DFT results

compound, space group, case, method, remark, result
Zr3SnO8, I-42m, n-type conduction, r2SCAN+SOC, -, thermopower S with 1e+18 carriers/cm³ at 900 K -771 μV/K; thermopower S with 1e+19 carriers/cm³ at 900 K -573 μV/K; thermopower S with 1e+20 carriers/cm³ at 900 K -378 μV/K; thermopower S with 1e+21 carriers/cm³ at 900 K -194 μV/K
AgInHfS4, Imma, -, r2SCAN, -, centre of the most intense infrared absorption band 179 cm⁻¹; intensity of the strongest IR band 694 km/mol; ΣI_IR 3284 km/mol; highest polar LO phonon frequency 348 cm⁻¹
Ag3FeF8, P1, -, r2SCAN+U, has imaginary modes; without LO-TO splitting, ω_max(Γ) 527 cm⁻¹
NH4LiPO3F, P2_1/c, -, r2SCAN+rVV10 and r2SCAN, -, dimensionless Fröhlich coupling strength for electrons 2.74; electron polaron binding energy Ep 195 meV; effective mass of the electron polaron 0.93 m_0; effective LO phonon energy ħω_LO 69 meV